Simulation summary

| crystal | space group | case | method | remark | result |
|---|---|---|---|---|---|
| GaPV2O8 | C2/m | on the lattice of AlGaV2O8 | HSE06 | - | calculated band gap 2.08 eV |
| MgCu2GeSe4 | I-42m | - | rSCAN | - | hole mass (harmonic mean over directions) 0.248 m_e |
| VMoF6 | R-3 | uniaxial strain ∥ [11-20]: +0.75% | HSE06 | - | volume 14.1 Å³ per atom |
| In3BN4 | P-43m | - | HSE06 | - | bulk modulus 183 GPa |
| MgYPdRh | F-43m | fixed MgYPdAg cell | MS2 | - | density of states within about 0.2 eV of the Fermi level 0.498 states/eV per atom; mean Fermi velocity 4.503 10⁵ m/s |
| Rb2TeBr3Cl3 | Cm | - | PBEsol | - | hole mass (harmonic mean over directions) 1.460 m_e; highest zone-centre vibration of the computed cell 257.5 cm⁻¹; energy of mixing from Rb2TeBr6 and Rb2TeCl6 in the I4/m structure 4.220 meV/atom |
| WRu2Ag | Ama2 | - | MACE-MPA-0 (machine-learned potential) | - | bulk modulus 252 GPa |
| GeSi2 | Imma | - | r2SCAN | without LO-TO splitting | highest zone-center phonon frequency 504 cm⁻¹ |
| CsRbK2ZnSb2 | R3m | fixed CsRbK2ZnAs2 cell | HSE06 | - | calculated smallest direct gap 1.786 eV |
| BaMg2As2 | I4/mmm | - | r2SCAN | - | volume 25.9 Å³ per atom |
| CuCrO2 | Cmcm | - | PBEsol | - | lattice constant a 2.958 Å; lattice constant b 4.923 Å; lattice constant c 11.49 Å; density 5.856 g/cm³; mean distance to the nearest neighbour 1.868 Å; shortest distance from O to its first shell of neighbours 1.835 Å |
| Sr2GaSi | Amm2 | - | LDA | - | formation energy -0.51 eV per atom |